{"formula": "Hf₉Ti₁₁Si₁₂", "sg": "P-62m, hexagonal", "xc": "r2SCAN", "elastic shear modulus [GPa]": 103, "Young's modulus [GPa]": 251}
{"formula": "PtZn₃(201) slab", "sg": "Pmmn, orthorhombic", "xc": "r2SCAN", "work function φ [eV]": 4.6}
{"formula": "Pt8Ge5As3Se8", "sg": "P1", "case": "(001) surface", "xc": "the study of adsorption in HSE06 (starting from r²SCAN's structures)", "remark": "on one of two sides that nearly tie", "E_ads(S) from HSE06 [eV]": 0.83, "E_ads(H) − E_ads(S) (HSE06) [eV]": -1.20}
{"formula": "Ca₂LaMoO₅N(110) slab", "sg": "Cmc2₁, orthorhombic", "xc": "r2SCAN", "ionization potential (IP) [eV]": 5.6}
{"formula": "Zr₂RhB₅", "sg": "R-3m, rhombohedral", "case": "neutral Zr-site vacancy, Zr-rich conditions", "xc": "r2SCAN", "defect formation energy [eV]": 5.1}
{"formula": "V2W2O11", "sg": "Amm2", "xc": "r2SCAN", "elastic shear modulus [GPa]": 26, "Young's modulus [GPa]": 64}
{"formula": "CsSc3O5", "sg": "C2/m", "xc": "r²SCAN+rVV10", "bulk modulus K [GPa]": 79}
{"formula": "Be₂GaPN₄", "sg": "Pc, monoclinic", "xc": "r2SCAN", "heat of formation [eV per atom]": -1.0}